Calculated properties

## first transition state in the aqueous oxidation of the Si-Si bond of Si(SiH3)2F-SiH3 (a cluster model of silicon) by peracetic acid with HF, 3 further explicit waters, etchant at 1 mol/L, its parts already together, multistep oxidation; at this point: Si-O forms and H transfer
B3LYP-D4/C-PCM results
Si–Si distance to the leaving group: 2.354 Å
imag. freq. (abs. value): 274 cm⁻¹
interatomic distance r(Si-O) for the developing bond: 2.222 Å
angle of the bond being formed to the leaving-group bond: 82 deg